- Hf2Ru6C (space group Fm-3m): r2SCAN meta-GGA ρ 12.82 g/cm^3, average nearest-neighbor distance 2.218 Å, lattice parameter a 7.965 Å, d_avg (Ru site to first-shell neighbours) 2.047 Å